DFT results

Nb2Co2GaBi (space group I-42d)
functional: HSE06+SOC
intrinsic σ/τ at 600 K: 3.7e-05 ×10¹⁸ per Ω m s
intrinsic σ/τ at 900 K: 0.0047 ×10¹⁸ per Ω m s

Ag3AsSe4 (space group I-42m)
functional: HSE06+SOC
undoped conductivity σ along lattice vector a divided by scattering time τ at 300 K: 2.5e-05 ×10¹⁸ per Ω m s
undoped conductivity σ along lattice vector a divided by scattering time τ at 600 K: 0.017 ×10¹⁸ per Ω m s
undoped conductivity σ along lattice vector a divided by scattering time τ at 900 K: 0.20 ×10¹⁸ per Ω m s
intrinsic c-axis conductivity normalised by the relaxation time τ at 300 K: 2.6e-05 ×10¹⁸ per Ω m s
intrinsic c-axis conductivity normalised by the relaxation time τ at 600 K: 0.018 ×10¹⁸ per Ω m s
intrinsic c-axis conductivity normalised by the relaxation time τ at 900 K: 0.19 ×10¹⁸ per Ω m s

BaPd(SeO3)2 (space group C2/c)
functional: r2SCAN+SOC
intrinsic σ/τ along the most conductive axis at 900 K: 0.00012 ×10¹⁸ per Ω m s
undoped electrical conductivity over relaxation time along the second principal axis at 900 K: 5.1e-05 ×10¹⁸ per Ω m s

high-pressure orthorhombic iron tetraphosphide
functional: HSE06+SOC
intrinsic σ/τ at 900 K: 0.00011 ×10¹⁸ per Ω m s

ordered W0.75Mo0.25Te0.5Se1.5 (space group P-6m2)
functional: r2SCAN+SOC
remark: The undoped crystal's own electrons and holes change the coefficient by 10 μV/K or more up to 10¹⁸ per cm³ at 600 K and up to 10¹⁹ at 900 K, and the second set's often at heavier doping and lower temperature too. Those values, of which some even have their sign reversed, hang on the gap, and on giving electrons and holes the same relaxation time. r2SCAN usually makes a gap too narrow. HSE06 gives these bands a gap of 1.08 eV
intrinsic c-axis conductivity normalised by the relaxation time τ at 600 K: 0.00076 ×10¹⁸ per Ω m s
intrinsic c-axis conductivity normalised by the relaxation time τ at 900 K: 0.016 ×10¹⁸ per Ω m s

Ca3PbH2 (space group Cmcm)
functional: r2SCAN+SOC
remark: The undoped crystal's own electrons and holes change the coefficient by 10 μV/K or more up to 10¹⁸ per cm³ at 300 K, up to 10¹⁹ at 600 K and up to 10¹⁹ at 900 K, and the second set's often at heavier doping and lower temperature too. Those values hang on the gap, and on giving electrons and holes the same relaxation time. r2SCAN usually makes a gap too narrow. HSE06 gives these bands a gap of 0.26 eV
intrinsic σ/τ at 300 K: 0.073 ×10¹⁸ per Ω m s

HfS2 (hafnium(IV) sulfide) (space group P63/mmc)
functional: r2SCAN+SOC
remark: The undoped crystal's own electrons and holes change the coefficient by 10 μV/K or more up to 10¹⁸ per cm³ at 900 K, and the second set's often at heavier doping and lower temperature too. Those values hang on the gap, and on giving electrons and holes the same relaxation time. r2SCAN usually makes a gap too narrow. HSE06 gives these bands a gap of 1.82 eV
intrinsic σ/τ at 600 K: 3.9e-05 ×10¹⁸ per Ω m s

WS2 (tungsten(IV) sulfide) (space group P-6m2)
functional: r2SCAN+SOC
remark: The undoped crystal's own electrons and holes change the coefficient by 10 μV/K or more up to 10¹⁸ per cm³ at 900 K, and the second set's often at heavier doping and lower temperature too. Those values hang on the gap, and on giving electrons and holes the same relaxation time. r2SCAN usually makes a gap too narrow. HSE06 gives these bands a gap of 1.59 eV
intrinsic c-axis conductivity normalised by the relaxation time τ at 600 K: 4.8e-05 ×10¹⁸ per Ω m s
intrinsic c-axis conductivity normalised by the relaxation time τ at 900 K: 0.0034 ×10¹⁸ per Ω m s

NbO2I (space group Pnma)
functional: HSE06+SOC
undoped conductivity σ along lattice vector a divided by scattering time τ at 900 K: 3.2e-05 ×10¹⁸ per Ω m s

AgIn5Se8 (space group P-42m)
functional: HSE06+SOC
undoped conductivity σ along lattice vector a divided by scattering time τ at 600 K: 0.00011 ×10¹⁸ per Ω m s
intrinsic c-axis conductivity normalised by the relaxation time τ at 600 K: 8.6e-05 ×10¹⁸ per Ω m s

ordered W0.25Mo0.75S2 (space group P-6m2)
functional: r2SCAN+SOC
remark: The undoped crystal's own electrons and holes change the coefficient by 10 μV/K or more up to 10¹⁸ per cm³ at 900 K, and the second set's often at heavier doping and lower temperature too. Those values hang on the gap, and on giving electrons and holes the same relaxation time. r2SCAN usually makes a gap too narrow
intrinsic c-axis conductivity normalised by the relaxation time τ at 600 K: 0.00015 ×10¹⁸ per Ω m s
intrinsic c-axis conductivity normalised by the relaxation time τ at 900 K: 0.0067 ×10¹⁸ per Ω m s

Ba4BiAsO (space group I4mm)
functional: HSE06+SOC
undoped conductivity σ along lattice vector a divided by scattering time τ at 300 K: 1.8e-06 ×10¹⁸ per Ω m s
intrinsic c-axis conductivity normalised by the relaxation time τ at 300 K: 2.8e-07 ×10¹⁸ per Ω m s

2-manganese tetraphosphide (space group P-1)
functional: HSE06+SOC
intrinsic σ/τ at 900 K: 0.00092 ×10¹⁸ per Ω m s

SrAg6F8 (space group R-3)
functional: r2SCAN+SOC
remark: The undoped crystal's own electrons and holes change the coefficient by 10 μV/K or more up to 10¹⁸ per cm³ at 600 K and up to 10¹⁹ at 900 K, and the second set's often at heavier doping and lower temperature too. Those values, of which some even have their sign reversed, hang on the gap, and on giving electrons and holes the same relaxation time. r2SCAN usually makes a gap too narrow. HSE06 gives these bands a gap of 2.39 eV; The holes are so heavy that they may hop rather than move in bands, which the calculation assumes
undoped conductivity σ along lattice vector a divided by scattering time τ at 600 K: 0.00035 ×10¹⁸ per Ω m s
intrinsic c-axis conductivity normalised by the relaxation time τ at 600 K: 0.00034 ×10¹⁸ per Ω m s

Sc2S3 (discandium trisulfide) (space group Fddd)
functional: r2SCAN+SOC
intrinsic σ/τ at 600 K: 1.7e-05 ×10¹⁸ per Ω m s

As2Se3 (diarsenic triselenide) (space group P-1)
functional: r2SCAN+SOC
intrinsic σ/τ along the most conductive axis at 600 K: 1.3e-05 ×10¹⁸ per Ω m s
undoped electrical conductivity over relaxation time along the second principal axis at 600 K: 6.5e-06 ×10¹⁸ per Ω m s
electrical conductivity divided by relaxation time (undoped, third-best conducting axis, 600 K): 3.6e-06 ×10¹⁸ per Ω m s

Sr5P3F (space group P63/mcm)
functional: HSE06+SOC
undoped conductivity σ along lattice vector a divided by scattering time τ at 900 K: 0.00042 ×10¹⁸ per Ω m s
intrinsic c-axis conductivity normalised by the relaxation time τ at 900 K: 0.0013 ×10¹⁸ per Ω m s

ordered HgTe0.8Se0.2 (space group R3m)
functional: r2SCAN+SOC
remark: The undoped crystal's own electrons and holes change the coefficient by 10 μV/K or more up to 10¹⁹ per cm³ at 300 K, up to 10²⁰ at 600 K and up to 10²⁰ at 900 K, and the second set's often at heavier doping and lower temperature too. Those values, of which some even have their sign reversed, hang on the overlap, and on giving electrons and holes the same relaxation time. r2SCAN can close a real gap. HSE06 gives these bands no gap
intrinsic c-axis conductivity normalised by the relaxation time τ at 300 K: 0.36 ×10¹⁸ per Ω m s
intrinsic c-axis conductivity normalised by the relaxation time τ at 600 K: 1.1 ×10¹⁸ per Ω m s
intrinsic c-axis conductivity normalised by the relaxation time τ at 900 K: 1.9 ×10¹⁸ per Ω m s

Cu3Ta7O19 (space group P63/m)
functional: r2SCAN+SOC
remark: The undoped crystal's own electrons and holes change the coefficient by 10 μV/K or more up to 10¹⁸ per cm³ at 900 K, and the second set's often at heavier doping and lower temperature too. Those values hang on the gap, and on giving electrons and holes the same relaxation time. r2SCAN usually makes a gap too narrow. In the DFT code and without spin-orbit coupling, HSE06 gives these bands a gap of 2.45 eV
undoped conductivity σ along lattice vector a divided by scattering time τ at 600 K: 2e-05 ×10¹⁸ per Ω m s
intrinsic c-axis conductivity normalised by the relaxation time τ at 600 K: 4e-05 ×10¹⁸ per Ω m s
intrinsic c-axis conductivity normalised by the relaxation time τ at 900 K: 0.0051 ×10¹⁸ per Ω m s

AgCuIn2Se4 (space group I-4)
functional: HSE06+SOC
undoped conductivity σ along lattice vector a divided by scattering time τ at 600 K: 0.0023 ×10¹⁸ per Ω m s
undoped conductivity σ along lattice vector a divided by scattering time τ at 900 K: 0.052 ×10¹⁸ per Ω m s
intrinsic c-axis conductivity normalised by the relaxation time τ at 600 K: 0.0023 ×10¹⁸ per Ω m s
intrinsic c-axis conductivity normalised by the relaxation time τ at 900 K: 0.050 ×10¹⁸ per Ω m s

BaYCuSeS2 (space group Cmcm)
functional: r2SCAN+SOC
undoped conductivity σ along lattice vector a divided by scattering time τ at 600 K: 2e-05 ×10¹⁸ per Ω m s
relaxation-time-normalized electrical conductivity of the undoped crystal parallel to the b axis at 600 K: 5.4e-06 ×10¹⁸ per Ω m s
intrinsic c-axis conductivity normalised by the relaxation time τ at 600 K: 8.8e-06 ×10¹⁸ per Ω m s

Sr2AuP (space group P21/m)
functional: HSE06+SOC
intrinsic σ/τ along the most conductive axis at 600 K: 0.00026 ×10¹⁸ per Ω m s
intrinsic σ/τ along the most conductive axis at 900 K: 0.020 ×10¹⁸ per Ω m s
undoped electrical conductivity over relaxation time along the second principal axis at 600 K: 5.8e-05 ×10¹⁸ per Ω m s
undoped electrical conductivity over relaxation time along the second principal axis at 900 K: 0.0055 ×10¹⁸ per Ω m s
electrical conductivity divided by relaxation time (undoped, third-best conducting axis, 600 K): 5.5e-05 ×10¹⁸ per Ω m s
electrical conductivity divided by relaxation time (undoped, third-best conducting axis, 900 K): 0.0045 ×10¹⁸ per Ω m s

InTe2Se (space group P21/m)
functional: r2SCAN+SOC
remark: The undoped crystal's own electrons and holes change the coefficient by 10 μV/K or more up to 10²¹ per cm³ at 300 K, up to 10²¹ at 600 K and up to 10²¹ at 900 K, and the second set's often at heavier doping and lower temperature too. Those values, of which some even have their sign reversed, hang on the overlap, and on giving electrons and holes the same relaxation time. r2SCAN can close a real gap
electrical conductivity divided by relaxation time (undoped, third-best conducting axis, 300 K): 1.6 ×10¹⁸ per Ω m s
electrical conductivity divided by relaxation time (undoped, third-best conducting axis, 600 K): 1.6 ×10¹⁸ per Ω m s
electrical conductivity divided by relaxation time (undoped, third-best conducting axis, 900 K): 1.9 ×10¹⁸ per Ω m s